Computed values

CdO(100) (Fm-3m)/La2O3(0001) (P-3m1) stack by r2SCAN+rVV10 → work of separation per unit area 1.13 J/m2, shortest nearest-neighbor distance across the interface 2.28 angstrom, interfacial dipole 0.0253 eV
Mo(110) (Im-3m)/SrTiO3(110) (Pm-3m) stack by r2SCAN+rVV10 (remark: this method failed a lab check: work of separation) → work of separation per unit area 1.97 J/m2
MgTiO3(0001) (R-3) with a Co(0001) (P63/mmc) overlayer by r2SCAN+rVV10 with HSE06 band edges (remark: this method failed a lab check: a barrier's change between two metals on one substrate) → n-type SBH 1.95 eV, p-type SBH 3.31 eV
ZnGa2O4(111) (Fd-3m)/SiC(111)B (F-43m), coincidence cell 3 by r2SCAN+rVV10 with HSE06 band edges → valence band offset of ZnGa2O4 with respect to SiC -3.80 eV, conduction band offset of ZnGa2O4 with respect to SiC -1.60 eV
TaS2(0001) (P63/mmc)/InBi(001) (P4/nmm) stack, coincidence cell 2 by r2SCAN+rVV10 → work of separation per unit area 0.424 J/m2, shortest nearest-neighbor distance across the interface 2.99 angstrom, work function of TaS2 minus that of InBi 1.66 eV
KF(100) (Fm-3m)/RbNdS2(10-14) (R-3m) stack by r2SCAN+rVV10 → work of separation per unit area 0.376 J/m2, shortest nearest-neighbor distance across the interface 2.44 angstrom, interfacial dipole -1.59 eV
NbC(100) (Fm-3m)/BAs(100) (F-43m) stack by r2SCAN+rVV10 → shortest nearest-neighbor distance across the interface 1.43 angstrom, interfacial dipole -1.13 eV
Nb2B3(010) (Cmcm)/MgCl2(0001) (P-3m1) stack by r2SCAN+rVV10 (remark: this method failed a lab check: work of separation) → work of separation per unit area 0.306 J/m2
CdF2(110) (Fm-3m)/Ca3WO6(001) (P21/c) by r2SCAN+rVV10 with HSE06 band edges → valence band offset of CdF2 with respect to Ca3WO6 -2.36 eV, conduction band offset of CdF2 with respect to Ca3WO6 -1.76 eV
1L-α-In2Se3 (octahedral In down) supported on Mo(100) by r2SCAN+rVV10 (remark: the sheet didn't stay whole) → unrelaxed interfacial cleavage energy 4.93 J/m2, monolayer–substrate separation 1.75 angstrom, work function Φ of the contact 3.94 eV, vacuum level (VL) shift due to the added sheet 0.947 eV
P6/mmm HfB2(10-11) on F-43m AlP(110) by r2SCAN+rVV10 (remark: this method failed a lab check: work of separation) → work of separation per unit area 1.94 J/m2
V(110) on a spinel-structured MgAl2O4(001) substrate by r2SCAN+rVV10 (remark: this method failed a lab check: a work of adhesion's change between two substrates) → interface separation energy 1.23 J/m2, work of adhesion (capped at twice the metal surface energy) 1.23 J/m2, contact angle θ 125 degrees